Task: estimate the DLPNO-CCSD(T)/CBS//B3LYP-D4 plus ωB97M-V/SMD solvation result for the wet-etch reaction in which aqueous F⁻ breaks the Si-Si bond of silicon modeled as a Si(SiH3)2F-SiH3 cluster (associative pathway, 3 additional explicit waters, etchant concentration 1 mol/L) (remark: this method missed its lab check).
Answer: free energy of the pre-reaction complex with respect to the isolated reactants at 25 °C 35.1 kJ/mol, ΔG(INT1, adduct) at 25 °C relative to separated reactants 17.2 kJ/mol, relative free energy of the bond-cleaved second intermediate bearing a new group on its center (25 °C, sum of isolated reactants set to zero) 75.9 kJ/mol, TS3 free energy relative to the reactants at infinite separation (Si-O bond-forming step with H transfer, T = 25 °C) 85.5 kJ/mol and product-complex free energy at 25 °C, referenced to the free reactants -75.5 kJ/mol

Task: estimate the r2SCAN-D4/SMD//B3LYP-D4 result for H3PO4-induced Si–O bond rupture in aqueous solution for the borosilicate glass model Si(OH)3-OB(OH)2 (associative pathway, 3 additional explicit waters, etchant concentration 1 mol/L) (remark: this method missed its lab check).
Answer: free energy of the pre-reaction complex with respect to the isolated reactants at 25 °C -2.6 kJ/mol, G_rel of the 1st TS (forming Si–O bond, 25 °C, zero at separated reactants) 38.7 kJ/mol, free energy of the adduct intermediate relative to the isolated reactants at 25 °C 31.5 kJ/mol, ΔG(separated reactants → TS2) for Si–O bond cleavage with transfer of hydrogen at 25 °C 51.1 kJ/mol and product-complex free energy at 25 °C, referenced to the free reactants 9.3 kJ/mol

Q: What does PBE0-D3(BJ)/SMD//B3LYP-D4 give for the aqueous cleavage of the B-O bond of [B(OH)F2-OSiH3]⁻ (a cluster model of borosilicate glass) by OH⁻ (3 further explicit waters, etchant at 1 mol/L, dissociative path) (remark: this method missed its lab check; continuum solvation is poor at so high a charge)?
A: The free energy of the pre-reaction complex with respect to the isolated reactants at 25 °C is 30.8 kJ/mol, the Gibbs energy of the first transition state relative to the separated reactants (B-O breaks, 25 °C) is 89.9 kJ/mol, the intermediate-state free energy ΔG measured from the separate reactants at 25 °C (bond ruptured, nothing bound in its place) is 66.9 kJ/mol, the Gibbs energy change from the separated reactants to transition state 2 (formation of the B–O bond accompanied by hydrogen transfer) at 25 °C is 90.5 kJ/mol and the product-complex free energy at 25 °C, referenced to the free reactants is 9.5 kJ/mol.

Task: estimate the ωB97M-V/C-PCM//B3LYP-D4 result for W–O bond cleavage in WO2(OH)-OWO2OH (WO3 cluster model) by acetic acid in aqueous solution (3 additional explicit water molecules, 1 M etchant, pathway in which the metal first binds the incoming group) (remark: this method missed its lab check; includes the metal's uptake of water; the metal may hold too few waters; forms with a further bridge, which can be much lower, were left out).
Answer: free energy of the pre-reaction complex with respect to the isolated reactants at 25 °C -57.4 kJ/mol, G_rel of the 1st TS (forming W–O bond, 25 °C, zero at separated reactants) -1.4 kJ/mol, Gibbs free energy of the first intermediate (bond intact, new non-water ligand on the metal) relative to the separated reactants at 25 °C -50.4 kJ/mol, ΔG of TS2 vs. separated reactants (H transfer, 25 °C) -35.3 kJ/mol, ΔG of the second intermediate vs. separated reactants (bond intact, new ligand other than H2O on the metal, 25 °C) -35.8 kJ/mol and product-complex free energy at 25 °C, referenced to the free reactants -6.8 kJ/mol

Task: estimate the LC-ωPBE-D3(BJ)/SMD//B3LYP-D4 result for hydrolysis of the Ge–O bond of Ge(OH)2F-OSiH3 (a cluster model of SiGe oxide) in aqueous solution (extra explicit H2O: 3, medium: pure water, mechanism: associative) (remark: this method missed its lab check).
Answer: free energy of the pre-reaction complex with respect to the isolated reactants at 25 °C 11.6 kJ/mol, G_rel of the 1st TS (forming Ge–O bond, 25 °C, zero at separated reactants) 21.8 kJ/mol, ΔG(INT1, adduct) at 25 °C relative to separated reactants -0.3 kJ/mol, ΔG(separated reactants → adduct Int2) at 25 °C 18.5 kJ/mol, ΔG(INT3, adduct) vs. separated reactants at 25 °C 19.1 kJ/mol and Gibbs free energy change at 25 °C on going from the separated reactants to transition state 4 (breaking of the Ge-O bond) 29.6 kJ/mol

Q: What does PBE0-D3(BJ)/SMD//B3LYP-D4 give for the aqueous cleavage of the In-O bond of In(OH)2(H2O)-OZn(OH)(H2O)2 (a cluster model of an oxide of In, Ga, Zn or Sn, such as IGZO or ITO) by oxalic acid (3 further explicit waters, etchant at 1 mol/L, a path on which the metal first binds the new group) (remark: this method missed its lab check; includes the metal's uptake of water; the metal may hold too few waters; forms with a further bridge, which can be much lower, were left out)?
A: The free energy of the pre-reaction complex with respect to the isolated reactants at 25 °C is -70.7 kJ/mol, the G_rel of the 1st TS (forming In–O bond, 25 °C, zero at separated reactants) is -50.2 kJ/mol, the Gibbs free energy of the first intermediate (bond intact, new non-water ligand on the metal) relative to the separated reactants at 25 °C is -73.1 kJ/mol, the Gibbs energy at 25 °C of the second transition state, where the indium–oxygen bond forms, referenced to infinitely separated reactants is -58.2 kJ/mol, the ΔG of the second intermediate vs. separated reactants (bond intact, new ligand other than H2O on the metal, 25 °C) is -96.2 kJ/mol and the ΔG(separated reactants → In-O cleavage TS3) at 25 °C is -59.6 kJ/mol.

Task: estimate the LC-ωPBE-D3(BJ)/SMD//B3LYP-D4 result for the aqueous Sc(OH)F(H2O)-OSc(OH)2(H2O) + HF reaction (Sc–O cleavage, Sc2O3 cluster model) (3 additional explicit water molecules, 1 M etchant, pathway in which the metal first binds the incoming group) (remark: this method missed its lab check; includes the metal's uptake of water; the metal may hold too few waters; forms with a further bridge, which can be much lower, were left out).
Answer: free energy of the pre-reaction complex with respect to the isolated reactants at 25 °C -70.4 kJ/mol, G_rel of the 1st TS (forming Sc–F bond, 25 °C, zero at separated reactants) -32.1 kJ/mol, relative Gibbs energy ΔG of the intermediate (bond uncleaved, incoming non-water group bound to the metal, 25 °C, separated reactants as zero) -97.1 kJ/mol, Gibbs energy at 25 °C of the second transition state, where the scandium–oxygen bond breaks, referenced to infinitely separated reactants -50.5 kJ/mol and product-complex free energy at 25 °C, referenced to the free reactants -85.6 kJ/mol

Task: estimate the PBE0-D3(BJ)/SMD//B3LYP-D4 result for the aqueous cleavage of the Ge-O bond of Ge(OH)2F-OSiH3 (a cluster model of SiGe's oxide) by H2O2 (keeping its O-O bond) (3 further explicit waters, etchant at 1 mol/L, associative path) (remark: this method missed its lab check).
Answer: free energy of the pre-reaction complex with respect to the isolated reactants at 25 °C 16.3 kJ/mol, ΔG at 25 °C from the separated reactants to the first transition state (Ge–O bond formation with hydrogen transfer) 32.4 kJ/mol, ΔG(INT1, adduct) at 25 °C relative to separated reactants 23.9 kJ/mol, ΔG of TS2 vs. separated reactants (H transfer, 25 °C) 39.3 kJ/mol, ΔG(separated reactants → adduct Int2) at 25 °C 39.4 kJ/mol and ΔG(separated reactants → Ge-O cleavage TS3) at 25 °C 49.5 kJ/mol

Task: estimate the ωB97M-V/SMD//B3LYP-D4 result for the SiF3-N(SiH3)2 + HF reaction in water (Si–N bond breaking, silicon nitride cluster model) (associative pathway, 3 additional explicit waters, etchant concentration 1 mol/L) (remark: this method missed its lab check).
Answer: free energy of the pre-reaction complex with respect to the isolated reactants at 25 °C 31.2 kJ/mol, ΔG(separated reactants → TS1) for Si-F formation with 2 H transfers at 25 °C 34.0 kJ/mol, ΔG(INT1, adduct) at 25 °C relative to separated reactants -0.1 kJ/mol, ΔG of TS2 vs. separated reactants (H transfer, 25 °C) 22.7 kJ/mol, ΔG(separated reactants → adduct Int2) at 25 °C 0.1 kJ/mol and G(TS3, Si-O forming) − G(separated reactants) at 25 °C 14.1 kJ/mol

Q: What does LC-ωPBE-D3(BJ)/SMD//B3LYP-D4 give for the wet-etch reaction in which aqueous F⁻ breaks the Si-Si bond of silicon modeled as a SiH2(OH)-SiH(SiH3)2 cluster (associative pathway, 3 additional explicit waters, etchant concentration 1 mol/L) (remark: this method missed its lab check)?
A: The free energy of the pre-reaction complex with respect to the isolated reactants at 25 °C is 24.7 kJ/mol, the G_rel of the 1st TS (forming Si–F bond, 25 °C, zero at separated reactants) is 45.2 kJ/mol, the ΔG(INT1, adduct) at 25 °C relative to separated reactants is 38.3 kJ/mol, the relative free energy of the bond-cleaved second intermediate bearing a new group on its center (25 °C, sum of isolated reactants set to zero) is 46.6 kJ/mol, the Gibbs energy ΔG of transition state 3 (hydrogen transfer step) with respect to infinitely separated reactants at 25 °C is 53.4 kJ/mol and the product-complex free energy at 25 °C, referenced to the free reactants is -39.0 kJ/mol.

Task: estimate the PBE0-D3(BJ)/SMD//B3LYP-D4 result for H2O2-mediated oxidation of the SiGe model compound Si(GeH3)(SiH3)2–H at the Si–H bond in water (concerted oxidation with 3 additional explicit waters, etchant concentration 1 mol L⁻¹) (remark: this method missed its lab check).
Answer: free energy of the pre-reaction complex with respect to the isolated reactants at 25 °C 30.3 kJ/mol, activation free energy ΔG‡ with respect to the isolated reactants for Si–H/O–O cleavage and Si–O/H–O formation with 4 H transferred at 25 °C 141.1 kJ/mol and product-complex free energy at 25 °C, referenced to the free reactants -378.6 kJ/mol

Task: estimate the ωB97M-V/C-PCM//B3LYP-D4 result for the H3O⁺-promoted hydrolysis of the Si–N bond of the Si3N4 model cluster Si(OH)3-NHSi(OH)3 in water (associative pathway, 3 additional explicit waters, etchant concentration 1 mol/L) (remark: this method missed its lab check).
Answer: free energy of the pre-reaction complex with respect to the isolated reactants at 25 °C 15.4 kJ/mol, G_rel of the 1st TS (forming Si–O bond, 25 °C, zero at separated reactants) 29.1 kJ/mol, free energy of the adduct intermediate relative to the isolated reactants at 25 °C 17.4 kJ/mol, ΔG(separated reactants → TS2) for Si–N bond cleavage with transfer of hydrogen at 25 °C 31.3 kJ/mol and product-complex free energy at 25 °C, referenced to the free reactants -44.2 kJ/mol

Q: What does LC-ωPBE-D3(BJ)/SMD//B3LYP-D4 give for NH2O⁻-mediated Si–O bond scission in the SiO2 model cluster Si(OSiH3)3-OH in water (associative pathway, 3 additional explicit waters, etchant concentration 1 mol/L) (remark: this method missed its lab check)?
A: The free energy of the pre-reaction complex with respect to the isolated reactants at 25 °C is -21.3 kJ/mol, the G_rel of the 1st TS (forming Si–O bond, 25 °C, zero at separated reactants) is 31.7 kJ/mol, the ΔG(INT1, adduct) at 25 °C relative to separated reactants is -1.8 kJ/mol, the Gibbs energy at 25 °C of the second transition state, where the silicon–oxygen bond forms, referenced to infinitely separated reactants is 42.8 kJ/mol, the ΔG(separated reactants → adduct Int2) at 25 °C is 19.0 kJ/mol and the Gibbs free energy change from the isolated reactants to the third transition state (coupled Si-O cleavage and H transfer) at 25 °C is 31.7 kJ/mol.

Task: estimate the LC-ωPBE-D3(BJ)/SMD//B3LYP-D4 result for the hydrolytic splitting of the Ge–Ge bond of the Ge model cluster Ge(GeH3)(OH)2-GeH3 in water with the help of H3PO4 (reactants plus 3 explicit H2O, etchant conc. 1 M, direct non-adduct route) (remark: this method missed its lab check).
Answer: free energy of the pre-reaction complex with respect to the isolated reactants at 25 °C 11.2 kJ/mol, ΔG of the intermediate vs. separated reactants (bond broken, new group bound to the center, 25 °C) 151.1 kJ/mol, relative Gibbs energy of TS2 (2 H transfers, 25 °C, separated reactants = 0) 148.4 kJ/mol and product-complex free energy at 25 °C, referenced to the free reactants 4.9 kJ/mol

Task: estimate the r2SCAN-D4/SMD//B3LYP-D4 result for the reaction of the F⁻ anion with SiH2(GeH3)–GeH3 (model compound for SiGe) that cleaves the Si–Ge linkage in water (associative pathway, 3 additional explicit waters, etchant concentration 1 mol/L) (remark: this method missed its lab check).
Answer: free energy of the pre-reaction complex with respect to the isolated reactants at 25 °C 34.0 kJ/mol, G_rel of the 1st TS (forming Si–F bond, 25 °C, zero at separated reactants) 55.0 kJ/mol, ΔG(INT1, adduct) at 25 °C relative to separated reactants 47.3 kJ/mol, relative free energy of the bond-cleaved second intermediate bearing a new group on its center (25 °C, sum of isolated reactants set to zero) 73.6 kJ/mol, free energy of the third intermediate, with the bond cleaved and a new group attached to the centre, with respect to the isolated reactants at 25 °C 70.3 kJ/mol and ΔG_TS4 relative to the sum of the isolated reactants (H transfer, T = 25 °C) 73.0 kJ/mol

Q: What does r2SCAN-D4/SMD//B3LYP-D4 give for the aqueous Ge(SiH3)2(OH)-SiH3 + HF reaction (Ge–Si cleavage, SiGe cluster model) (reactants plus 3 explicit H2O, etchant conc. 1 M, direct non-adduct route) (remark: this method missed its lab check)?
A: The free energy of the pre-reaction complex with respect to the isolated reactants at 25 °C is 14.9 kJ/mol, the Gibbs free energy of the transition state (Ge–F formation, Ge–Si cleavage, 2 H transfers) relative to the separated reactants at 25 °C is 150.0 kJ/mol and the product-complex free energy at 25 °C, referenced to the free reactants is 0.5 kJ/mol.

Q: What does r2SCAN-D4/SMD//B3LYP-D4 give for attack by H3PO4(aq) on the SiON model cluster Si(OSiH3)3-NHSiH3 with rupture of the Si–N bond (associative pathway, 3 additional explicit waters, etchant concentration 1 mol/L) (remark: this method missed its lab check)?
A: The free energy of the pre-reaction complex with respect to the isolated reactants at 25 °C is 24.3 kJ/mol, the G_rel of the 1st TS (forming Si–O bond, 25 °C, zero at separated reactants) is 57.1 kJ/mol, the free energy of the adduct intermediate relative to the isolated reactants at 25 °C is 15.9 kJ/mol, the Gibbs energy at 25 °C of the second transition state, where the silicon–nitrogen bond breaks, referenced to infinitely separated reactants is 20.8 kJ/mol and the product-complex free energy at 25 °C, referenced to the free reactants is -21.4 kJ/mol.

Task: estimate the ωB97M-V/C-PCM//B3LYP-D4 result for the rupture of the Si–Cl bond of the post-halogen-etch silicon model cluster Si(SiH3)3–Cl by NH3(aq) (associative pathway, 3 additional explicit waters, etchant concentration 1 mol/L) (remark: this method missed its lab check).
Answer: free energy of the pre-reaction complex with respect to the isolated reactants at 25 °C 28.0 kJ/mol, G_rel of the 1st TS (forming Si–N bond, 25 °C, zero at separated reactants) 44.2 kJ/mol and free energy of the adduct intermediate relative to the isolated reactants at 25 °C 1.8 kJ/mol

Q: What does LC-ωPBE-D3(BJ)/SMD//B3LYP-D4 give for the aqueous Si(CH2SiH3)(OH)2-NHSiH3 + H3PO4 reaction (Si–N cleavage, SiCN cluster model) (associative pathway, 3 additional explicit waters, etchant concentration 1 mol/L) (remark: this method missed its lab check)?
A: The free energy of the pre-reaction complex with respect to the isolated reactants at 25 °C is 19.4 kJ/mol, the G_rel of the 1st TS (forming Si–O bond, 25 °C, zero at separated reactants) is 38.6 kJ/mol, the free energy of the adduct intermediate relative to the isolated reactants at 25 °C is 14.5 kJ/mol, the Gibbs energy at 25 °C of the second transition state, where the silicon–nitrogen bond breaks, referenced to infinitely separated reactants is 17.2 kJ/mol and the product-complex free energy at 25 °C, referenced to the free reactants is -36.2 kJ/mol.

Task: estimate the r2SCAN-D4/SMD//B3LYP-D4 result for the aqueous cleavage of the Ge-Si bond of Ge(OH)3-SiH3 (a cluster model of SiGe) by F⁻ (3 further explicit waters, etchant at 1 mol/L, associative path) (remark: this method missed its lab check).
Answer: free energy of the pre-reaction complex with respect to the isolated reactants at 25 °C 14.2 kJ/mol, G_rel of the 1st TS (forming Ge–F bond, 25 °C, zero at separated reactants) 32.5 kJ/mol, ΔG(INT1, adduct) at 25 °C relative to separated reactants 24.4 kJ/mol, Gibbs energy at 25 °C of the second transition state, where the germanium–silicon bond breaks, referenced to infinitely separated reactants 134.5 kJ/mol, relative free energy of the bond-cleaved second intermediate bearing a new group on its center (25 °C, sum of isolated reactants set to zero) 121.1 kJ/mol and Gibbs energy ΔG of transition state 3 (hydrogen transfer step) with respect to infinitely separated reactants at 25 °C 118.9 kJ/mol

Q: What does LC-ωPBE-D3(BJ)/SMD//B3LYP-D4 give for the aqueous SiF3-OSiF3 + HF reaction (Si–O cleavage, SiO2 cluster model) (associative pathway, 3 additional explicit waters, etchant concentration 1 mol/L) (remark: this method missed its lab check)?
A: The free energy of the pre-reaction complex with respect to the isolated reactants at 25 °C is 27.7 kJ/mol, the ΔG(separated reactants → TS1) for Si-F formation with 2 H transfers at 25 °C is 28.9 kJ/mol, the ΔG(INT1, adduct) at 25 °C relative to separated reactants is -14.8 kJ/mol, the Gibbs energy at 25 °C of the second transition state, where the silicon–oxygen bond forms, referenced to infinitely separated reactants is -0.6 kJ/mol, the ΔG(separated reactants → adduct Int2) at 25 °C is -5.3 kJ/mol and the product-complex free energy at 25 °C, referenced to the free reactants is 1.1 kJ/mol.

Q: What does r2SCAN-D4/SMD//B3LYP-D4 give for the aqueous cleavage of the Zn-O bond of Zn(OH)(H2O)2-OSn(OH)3 (a cluster model of an oxide of In, Ga, Zn or Sn, such as IGZO or ITO) by HF with H3O⁺ (3 further explicit waters, etchant at 1 mol/L, its parts already together, a path on which the metal first binds the new group) (remark: this method missed its lab check; includes the metal's uptake of water; the metal may hold too few waters; forms with a further bridge, which can be much lower, were left out)?
A: The free energy of the pre-reaction complex with respect to the isolated reactants at 25 °C is -118.3 kJ/mol, the G_rel of the 1st TS (forming Zn–F bond, 25 °C, zero at separated reactants) is -112.4 kJ/mol, the Gibbs free energy of the first intermediate (bond intact, new non-water ligand on the metal) relative to the separated reactants at 25 °C is -132.7 kJ/mol, the ΔG of TS2 vs. separated reactants (H transfer, 25 °C) is -112.6 kJ/mol, the ΔG of the second intermediate vs. separated reactants (bond intact, new ligand other than H2O on the metal, 25 °C) is -122.6 kJ/mol and the product-complex free energy at 25 °C, referenced to the free reactants is -108.9 kJ/mol.

Q: What does DLPNO-CCSD(T)/CBS//B3LYP-D4 plus ωB97M-V/SMD solvation give for the aqueous cleavage of the Ga-N bond of [Ga(OH)3-NH2]⁻ (a cluster model of GaN in an alkali) by F⁻ (3 further explicit waters, etchant at 1 mol/L, a path on which the metal first binds the new group) (remark: this method missed its lab check; continuum solvation is poor at so high a charge; includes the metal's uptake of water; the metal may hold too few waters)?
A: The free energy of the pre-reaction complex with respect to the isolated reactants at 25 °C is 22.6 kJ/mol, the G_rel of the 1st TS (forming Ga–F bond, 25 °C, zero at separated reactants) is 58.8 kJ/mol, the relative Gibbs energy ΔG of the intermediate (bond uncleaved, incoming non-water group bound to the metal, 25 °C, separated reactants as zero) is 42.4 kJ/mol, the Gibbs energy at 25 °C of the second transition state, where the gallium–nitrogen bond breaks, referenced to infinitely separated reactants is 44.6 kJ/mol and the product-complex free energy at 25 °C, referenced to the free reactants is 28.5 kJ/mol.

Q: What does DLPNO-CCSD(T)/CBS//B3LYP-D4 plus ωB97M-V/SMD solvation give for the aqueous cleavage of the Si-Cl bond of Si(OSiH3)(OH)2-Cl (a cluster model of SiO2 with leftover Cl) by acid hydrolysis with H3O⁺ (associative pathway, 3 additional explicit waters, etchant concentration 1 mol/L) (remark: this method missed its lab check; probably too high, as the hydronium must stay beside the bond)?
A: The free energy of the pre-reaction complex with respect to the isolated reactants at 25 °C is 33.4 kJ/mol, the G_rel of the 1st TS (forming Si–O bond, 25 °C, zero at separated reactants) is 66.1 kJ/mol, the free energy of the adduct intermediate relative to the isolated reactants at 25 °C is 63.1 kJ/mol, the ΔG(separated reactants → TS2) for Si–Cl bond cleavage with transfer of hydrogen at 25 °C is 72.0 kJ/mol and the product-complex free energy at 25 °C, referenced to the free reactants is 37.8 kJ/mol.